DFT results

Task: estimate the DFT (r2SCAN) result for V<sub>2</sub>B in I4/mcm, No. 140.
Answer: mean Bader charge (V) 0.71 e and mean Bader charge (B) -1.43 e

Q: What does DFT (r2SCAN) give for MnFe3Co4 in Im-3m?
A: The elastic constant (C11) is 326 GPa, the elastic constant (C12) is 142 GPa and the elastic constant (C44) is 154 GPa.

Q: What does r2SCAN+rVV10 give for RbGdSe<sub>4</sub> in P4/nbm, No. 125?
A: The largest spin moment within a sphere is 7.02 μB.

Task: estimate the DFT (r2SCAN) result for YPdZn in Pnma, No. 62.
Answer: width of hyperbolic range 0.00 eV and mean interband ε2 from 800 to 2500 nm 41

Q: What does r2SCAN+rVV10 give for Cs<sub>3</sub>SnBr<sub>7</sub> in P4/mbm, No. 127?
A: The theoretical least direct gap with spin-orbit coupling is 1.80 eV.

Q: What does hybrid DFT (HSE06) give for MnScInBr<sub>6</sub> in P312, No. 149?
A: The theoretical least direct gap is 3.04 eV.

Task: estimate the hybrid DFT (HSE06) result for LaFeO<sub>2</sub>(O<sub>2</sub>) in P-1, No. 2.
Answer: sizes of the largest moments within atomic spheres (Fe) 2.49 μB

Task: estimate the DFT (r2SCAN) result for Mg7Pt2Au2 in Imm2.
Answer: energy of formation -0.64 eV/atom

Task: estimate the DFT (r2SCAN) result for La<sub>3</sub>Y in I4/mmm, No. 139.
Answer: reflectance (450 nm) 67 %, reflectance (550 nm) 69 %, reflectance (633 nm) 67 % and reflectance (650 nm) 67 %

Task: estimate the DFT (r2SCAN) result for Ca3IrAg in Fmmm.
Answer: reflectance (450 nm) 46 %, reflectance (550 nm) 52 %, reflectance (633 nm) 56 % and reflectance (650 nm) 57 %

Task: estimate the r2SCAN+rVV10 result for strontium subnitride in R-3m, No. 166.
Answer: mean Bader basin volume (Sr) 32.8 Å³ and mean Bader basin volume (N) 22.3 Å³

Q: What does r2SCAN+rVV10 give for AlC3NH8Cl2 in P-1?
A: The quadrupole coupling size (Al) is 3.14 MHz and the highest NQR line (Al) is 0.874 MHz.

Task: estimate the DFT (r2SCAN) result for MgMn<sub>2</sub>FeC in P4/mmm, No. 123.
Answer: electrons per atom (filled shells, Mn 3d) 5.7, band centre from the Fermi level (filled shells, Mn 3d) -2.69 eV, electrons per atom (filled shells, Fe 3d) 6.7, band centre from the Fermi level (filled shells, Fe 3d) -2.53 eV, electrons per atom (filled shells, C 2p) 3.7 and band centre from the Fermi level (filled shells, C 2p) -4.71 eV

Q: What does r2SCAN+rVV10 give for BaSeS<sub>2</sub> in C2/c, No. 15?
A: The elastic constant (C11) is 42.8 GPa, the elastic constant (C12) is 25.3 GPa, the elastic constant (C13) is 15.1 GPa, the elastic constant (C22) is 34.3 GPa, the elastic constant (C23) is 12.6 GPa and the elastic constant (C33) is 52.8 GPa.

Task: estimate the r2SCAN+rVV10 result for LaAc<sub>2</sub>ThBi<sub>4</sub> in P2/m, No. 10.
Answer: interband ε2 (3 eV) 14 and interband ε2 (5 eV) 12

Task: estimate the DFT (r2SCAN) result for Co2NiIrGa4 in R-3m.
Answer: net moment 0.00 μB/atom